r²SCAN+rVV10 predicts that a (010)-oriented surface of BaC8F3K19N16O [C2] (remark: may be polar) has a surface energy of 0.41 J m-2.

r²SCAN gives a (211)-oriented surface of CuGa11Ti4 [I4/mmm] a surface energy of 1.07 J m-2.